Relaxed structures from a DFT study of these cases:
- H2 adsorbed on amorphous SiO2 with 4.1 OH per nm², carrying the product of O-H* + Mo(PhEt)2 → O-Mo(PhEt)(PhEt·H)*
- the reaction Mo(PhEt)(PhEt·H)* + H2 → MoH(PhEt)* + PhEt·H2 on amorphous SiO2 with 4.1 OH per nm², carrying the product of O-H* + Mo(PhEt)2 → O-Mo(PhEt)(PhEt·H)*
- the reaction Mo(PhEt)(PhEt·H)* + H2 → Mo(PhEt·H)(H2)* + PhEt (with the co-reactant's H-H bond parted) on amorphous SiO2 with 4.1 OH per nm², carrying the product of O-H* + Mo(PhEt)2 → O-Mo(PhEt)(PhEt·H)*
- the reaction Mo(PhEt)(PhEt·H)* + H2 → MoH(PhEt)(PhEt·H)* + H* (with that H on an atom that held the fragment, and then MoC16H22 leaves to the gas) on amorphous SiO2 with 4.1 OH per nm², carrying the product of O-H* + Mo(PhEt)2 → O-Mo(PhEt)(PhEt·H)*

They can include metastable forms and reference structures, such as a clean host or a free molecule. Learned potentials proposed many of the starting structures, and made any amorphous part.

A slab (C16H32MoO60Si29), relaxed in r2SCAN+rVV10 with the first 34 atoms held:
138
Lattice="12.0481 0 0 -0.1842 12.0409 0 0 0 30" pbc="T T F"
H 6.495 8.504 6
H 1.397 2.37 6.221
H 5.891 4.253 6.189
H 11.44 11.547 6.236
O 0.269 11.59 6.618
O 0.771 2.226 6.933
O 8.161 3.645 7.092
H 10.634 4.226 7.212
Si 6.606 3.958 7.436
Si 6.571 8.685 7.449
Si 0.771 0.764 7.654
O 7.192 10.182 7.744
H 2.94 4.14 7.884
Si 9.444 3.98 8.027
O 5.941 2.668 8.148
O 7.549 7.546 8.092
O 5.076 8.57 8.086
O 2.237 0.405 8.21
O 6.488 5.182 8.481
O 9.145 0.083 8.704
O 11.695 0.874 8.784
O 9.067 5.368 8.81
O 3.884 10.753 8.875
O 9.703 2.679 8.951
Si 7.654 6.183 8.968
Si 7.948 10.878 9
Si 3.326 0.06 9.346
Si 10.2 1.178 9.301
Si 4.285 9.267 9.312
O 8.806 9.659 9.647
O 2.968 8.441 9.835
O 6.863 11.426 10.101
O 5.329 9.28 10.562
O 2.308 11.819 10.685
Si 3.03 4.297 9.33
O 3.041 5.894 9.448
O 4.468 1.163 9.658
Si 5.366 2.508 9.659
O 4.397 3.745 9.995
O 1.826 3.599 10.161
O 7.324 6.418 10.535
Si 2.857 7.015 10.566
O 6.557 2.587 10.758
O 10.368 1.109 10.903
Si 9.188 9.478 11.224
O 1.413 6.759 11.259
O 11.753 3.29 11.549
O 4.138 7.027 11.576
O 10.652 10.035 11.558
O 9.05 3.194 11.737
Si 1.321 3.321 11.678
O 9.011 7.959 11.707
Si 7.104 11.501 11.703
Si 10.465 2.39 11.904
Si 4.976 8.392 11.91
O 7.996 0.857 12.047
Si 7.629 2.43 11.962
Si 7.674 7.073 11.965
Si 1.998 0.278 12.139
O 8.14 10.34 12.107
O 1.966 1.915 12.22
O 0.316 11.811 12.41
O 6.417 7.977 12.495
O 1.731 4.578 12.653
Si 1.195 6.126 12.746
O 5.85 11.369 12.716
O 4.012 9.246 12.877
Si 11.37 10.638 12.877
O 7.964 6.03 13.155
O 2.762 11.592 13.241
O 10.703 1.89 13.41
O 7.069 2.801 13.422
O 11.747 6.127 13.367
O 0.156 9.389 13.482
O 1.963 7.239 13.667
O 10.28 11.33 13.9
Si 3.383 10.269 13.958
H 4.717 2.814 14.091
H 5.713 5.072 14.099
Si 1.154 8.474 14.386
H 8.012 10.455 14.439
Si 5.949 11.339 14.367
Si 10.236 0.805 14.51
Si 8.325 6.38 14.723
O 9.758 7.157 14.735
C 4.339 3.547 14.792
C 4.912 4.85 14.793
O 6.203 0.799 14.921
H 3.312 1.187 14.924
O 8.721 1.216 14.914
Si 7.279 2.016 14.861
Si 11.245 6.549 14.883
O 2.298 9.5 14.892
O 7.148 10.352 14.859
O 4.574 10.726 14.939
H 1.739 1.931 15.117
H 7.157 8.277 15.138
O 7.206 7.344 15.389
O 0.202 7.714 15.456
C 2.713 1.788 15.606
O 8.548 5.034 15.566
C 3.376 3.126 15.725
H 7.874 4.287 15.733
C 4.495 5.812 15.724
H 4.904 6.811 15.714
O 11.202 0.849 15.81
O 11.271 5.28 15.884
O 7.02 3.081 15.999
H 10.372 4.914 15.98
H 11.168 1.637 16.357
C 3.476 5.431 16.635
H 1.995 0.086 16.718
C 2.966 4.11 16.672
C 2.518 1.024 16.908
Mo 5.206 3.963 16.927
H 3.484 0.796 17.362
H 2.231 3.85 17.424
H 3.138 6.144 17.375
H 1.921 1.585 17.631
H 7.851 5.106 17.995
H 6.487 7.112 17.97
H 7.99 2.654 18.163
H 5.89 1.361 18.376
C 7.018 4.533 18.39
C 5.918 2.423 18.592
H 4.837 7.101 18.58
C 7.239 3.106 18.812
C 5.876 5.237 18.757
C 5.849 6.738 18.775
C 4.738 3.054 18.977
H 3.813 2.503 19.095
C 4.714 4.474 19.083
H 3.802 4.983 19.368
H 7.607 3.014 19.848
C 6.335 7.274 20.124
H 6.316 8.365 20.135
H 7.358 6.949 20.321
H 5.706 6.915 20.941
